At the PET-OMat-S (machine-learned potential) level, hcp Ru [P6₃/mmc, No. 194] ((0001) plane strained biaxially by +1%) shows a strain energy of 5.289 meV atom⁻¹ and a half-trace of the in-plane stress tensor (compression negative) of 5.916 GPa.